With transition-state theory on HSE06-D3(BJ)//r2SCAN+rVV10 (no better than guessing on published processes), we obtain for the initial uptake of Si2H6 with no inhibitor on bare Ge(100), with buckled dimers (p(2×2)) versus amorphous SiO2 with 4.1 OH per nm² (precursor at 10 Pa) (remark: r2SCAN+rVV10 missed its lab check on sticking probabilities; first steps on ideal surfaces, not a film's selectivity; one patch of a glass that a learned potential made; the limits are for a further step that takes 1 s or no time; the slab has a lower form; this approach missed its lab check on selectivity; uptake on bare Ge is rough) a lower limit of log₁₀[r_uptake(bare Ge)/r_uptake(SiO₂)] at 400 °C of 7.4, a lower limit of log₁₀[r_uptake(bare Ge)/r_uptake(SiO₂)] at 500 °C of 5.3, a lower limit of log₁₀[r_uptake(bare Ge)/r_uptake(SiO₂)] at 600 °C of 4.4, an upper bound on log10 of the ratio of the uptake rate on bare Ge to that on SiO₂ at 400 °C of 8.5, an upper bound on log10 of the ratio of the uptake rate on bare Ge to that on SiO₂ at 500 °C of 7.5 and an upper bound on log10 of the ratio of the uptake rate on bare Ge to that on SiO₂ at 600 °C of 6.7.